Computed values

[ωB97X-D3(BJ)] the transition state of the gas-phase protolysis In(CH3)3 + CH3C(O)OH → In(CH3C(O)O)(CH3)2 + CH4, singlet path: r(H–C) for the bond being formed = 1.46 Å, Mayer bond index for the forming H-C bond = 0.45
[HSE06-D3(BJ)//r²SCAN+rVV10] α-cristobalite SiO2(101) with 4.9 single silanols per nm², reaction O-GeH3* + NH3 → O-GeH2(NH2)* + H2 (co-reactant's ligand exchange; following O-H* + Ge2H6 → O-GeH3* + GeH4; the grafted Ge is bonded to one O of the surface; GeH3 = germyl), 1.63 nm² cell: theoretical band gap of the thin slab before the reaction step (surface states included) = 7.42 eV, highest occupied level of the slab relative to the vacuum level before the reaction = -8.71 eV, vacuum-referenced LUMO level of the slab prior to the reaction = -1.28 eV, theoretical energy gap of the thin slab including surface states at the reaction's saddle point = 6.34 eV, theoretical thin-slab band gap including surface states after the reaction and removal of any gaseous product = 7.09 eV, top of the slab's occupied states referenced to vacuum after the step once any gaseous product has left = -8.02 eV
[HSE06 on r²SCAN+rVV10 geometries] a bilayer of SnSSe (S-Sn-Se from the bottom) on ZrS2 in AbC BcA stacking, sites lettered from the bottom, anions in capitals, strained to a common lattice (remark: not checked against measurements): theoretical energy gap = 1.56 eV
[DFT (PBEsol)] single lead atom on the (0001) face of ruthenium (remark: the same calculation in r2SCAN+rVV10 missed its lab check on barriers): hopping diffusion barrier E_hop along the lowest-barrier direction = 0.050 eV
[RPBE] isolated Ru adatom on Ni(111) under 1.5% biaxial compressive strain: nearest-neighbour distance to Ni at the saddle point for the most facile hop = 2.31 Å, height above the topmost atom of the clean surface at the saddle point of the lowest-barrier hop = 1.82 Å, q_Bader(TS), lowest-barrier hop = 0.06 e, magnitude of the adatom's Hirshfeld spin moment at the transition state of the lowest-barrier hop = 2.44 μ_B
[r2SCAN meta-GGA] amorphous InGaZnO4 generated with a cooling rate of 270 K/ps, O atom (bonded to 2 In, 1 Ga and 1 Zn; 3.53 Å from the defect) at an O vacancy with one H 3.5 Å away (charge -1; as H on metal; the missing O was bonded to 1 In and 3 Zn; the metals nearest to the vacant site are In at 1.6 Å, In at 1.8 Å, Zn at 2.0 Å, Zn at 3.6 Å and In at 3.9 Å) (remark: such values missed their lab check; a learned potential made the glass; metals trap two of the electrons, and in HSE06 such forms are almost never as stable as charge +1; includes a lasting rearrangement of the glass): ¹⁷O QCC (C_Q) = -3.69 MHz, asymmetry parameter η of the electric field gradient tensor = 0.40
[r²SCAN+rVV10 with PBEsol's Born charges and ε∞] SrZrO3 perovskite (1 W_Zr + 1 Sr vacancy per 8 f.u.), lowest-energy config. found, stress = 0, SG P1, pseudocubic a ≤ b ≤ c, single domain, 0 K, const. strain (remark: not checked against measurements; the cell is polar, so this may be a frozen ferroelectric's response): dielectric constant along a between fields of ±1 MV/cm = 49.5, induced polarization along the a axis at 1 MV/cm for the stiffer field polarity = 3.92 μC/cm2, W_st (1 MV/cm, E ∥ a, stiffer sense) = 1.89 J/cm³, field-induced polarization along a at 1 MV/cm (softer sense) = 4.68 μC/cm2, volumetric energy density on charging to 1 MV cm⁻¹ in the dielectrically softer sense along a = 2.36 J/cm³
[PBE0-D3(BJ) on r²SCAN+rVV10 geometries] amorphous phase of Ta3N5, reaction Ta-N + CH3OH → Ta-OCH3 + H-N of one molecule with one Ta-N bond, for a single typical 2.09 Å bond, target Ta 5-fold coordinated by N, leaving N 4-fold by Ta at 97°, 99° and 148° to the bond (remark: a learned potential made the glass; the molecule splits at another bond first; the attacked bond doesn't fully break): theoretical Γ–Γ gap of the periodic cell in the product configuration = 2.98 eV